[SevenNet-l3i5 (machine-learned potential)] Y2C3N6 (P-1), Cr_Y defect, 1 in 6: substitution energy = 5.59 eV
[r²SCAN+rVV10] Mg2PN3 (Cmc21), Se substituting for P, 1 in 6: substitution energy = 6.98 eV
[DFT-PBEsol] CdHgSiSe4 (I-4): average volume per atom = 25.4 A^3/atom
[PET-OMat-S (machine-learned potential)] SrNi2Ge (R-3m) (remark: without LO-TO splitting): highest optical phonon frequency at Γ = 253 cm^-1
[DFT-r2SCAN] strontium dialuminate (SrAl4O7) (C2/c), Ni_Al defect (site 1 of 2), 1 in 8: substitution energy = 6.56 eV
[DFT-PBEsol] Ti7CN6 (C2/m), neutral V_N defect (site 2 of 3), 42-atom cell: DOS within ~0.4 eV of E_F = 0.389 states/eV per atom
[optB88-vdW] MgLaSn (P4/nmm), (100)-oriented surface, 13.8 Å film: surface energy = 1.08 J m-2
[DFT-PBEsol] Ta2VFe (Fm-3m), (110)-oriented surface, 4.3 Å film: E_vac − E_F = 4.55 eV
[SOGGA11] MoSi2-type Au2Al (I4/mmm), Ga_Al defect, 1 in 16 (remark: doubtful: it includes the strain energy of another functional's geometry): substitution energy = 0.87 eV
[DFT-HSE06] YScPd (P-62m), (10-10) surface, 12.2 Å film (remark: doubtful: it includes the strain energy of another functional's geometry): surface energy = 1.25 J m-2
[vdW-DF-C09] ilmenite-type ZnSnO3 (R-3), (10-11) surface, 4.4 Å film: conduction band minimum below the vacuum level = 4.94 eV
[DFT-PBEsol] alpha-thorium tetrachloride: enthalpy of formation = -2.26 eV atom⁻¹ [lab value: formation enthalpy = -1186.8 kJ/mol, or -2.4601 eV/atom (tetragonal, 298 K)]
[DFT-PBEsol] Sc4ZrCu5 (P4/mmm): average volume per atom = 16.6 A^3/atom
[DFT-r2SCAN] Sr2Ag2ZrSe2S3 (C2/m): hole conductivity effective mass (directional harmonic mean) = 0.443 m₀, mixing enthalpy with respect to C2/m Sr2Ag2ZrS5 and C2/m Sr2Ag2ZrSe5 = 10.07 meV atom⁻¹
[DFT-PBEsol] MgRh2Si (Cmcm), neutral V_Rh defect, 24-atom cell: DOS within ~0.4 eV of E_F = 0.505 states/eV per atom
[DFT-r2SCAN] cubic elpasolite Cs2KInCl6, (110)-oriented surface, 11.5 Å film: conduction band minimum below the vacuum level = 2.92 eV